Calculated properties

HSE06 predicts that a Ga vacancy near the SiO2 interface on both polar faces of Al0.25Ga0.75N (0.8 Å into the Al0.25Ga0.75N from interface 1, the metal face, (0001), of Al0.25Ga0.75N against SiO2, at a site bonded to 3 N + 1 O) (remark: one site in one model; the defect moves or rebonds away from this site; includes a wider rearrangement of the stack; not converged with the cell's size; this method missed its lab check) has a thermodynamic charge transition level ε(+3/+2) referenced to the Al0.25Ga0.75N valence band maximum of 1.67 eV, a distance below the Al0.25Ga0.75N CBM of the Fermi level at which charge states +3 and +2 have equal formation energy of 2.05 eV, a (+3/+2) charge transition level above the VBM of amorphous SiO2 of 2.64 eV and an E_CBM(a-SiO2) − ε(+3/+2) of 4.83 eV. HISS predicts that a Ga vacancy near the Si3N4 interface on both polar faces of Al0.25Ga0.75N (3.9 Å into the Al0.25Ga0.75N from interface 2 (N-face (000-1) Al0.25Ga0.75N against Si3N4), site bonded to 4 N) (remark: one site in one model; the defect moves or rebonds away from this site; the same calculation in HSE06 missed its lab check) has a thermodynamic charge transition level ε(+4/+3) referenced to the Al0.25Ga0.75N valence band maximum of 0.67 eV and a thermodynamic charge transition level ε(+3/+1) referenced to the Al0.25Ga0.75N valence band maximum of 1.12 eV. HSE06 predicts that O_N near the Al2O3/Al0.25Ga0.75N(0001) interface (at a depth of 3.6 Å in Al0.25Ga0.75N, measured from interface 1 between its Ga face (0001) and Al2O3) (remark: one site in one model; one charge is only metastable; this method missed its lab check) has a thermodynamic charge transition level ε(+1/0) referenced to the Al0.25Ga0.75N valence band maximum of 4.00 eV and a thermodynamic charge transition level ε(+1/-1) referenced to the Al0.25Ga0.75N valence band maximum of 3.76 eV.